Calculated properties

monoclinic hafnium dioxide, Fe_Hf defect by DD-RSH-CAM (remark: this method missed its lab check on levels) → zero phonon line (hole capture at charge -2) 4.58 eV, relaxation energy (hole capture at charge -2) 1.08 eV, mean phonon energy (hole capture at charge -2) 73 meV, lower bound on the Huang Rhys factor (hole capture at charge -2) 14.8, classical barrier to nonradiative capture (hole capture at charge -2) 2.81 eV, emission peak if radiative (hole capture at charge -2) 3.49 eV
amorphous SiO2 with 4.1 OH/nm², band of the bend of OH bonded to Si (the highest in wavenumber of 3 such; one mode per cell) at the reacting site before the step O-H* + SiMe2(NMe2)2 → O-SiMe(NMe2)2* + CH4, cell area 1.5 nm² by r²SCAN+rVV10 (remark: such values missed their lab check in r2SCAN+rVV10; one small patch, and a learned potential made the glass) → harmonic wavenumber 1142 cm-1, harmonic wavenumber with D in place of H 856 cm-1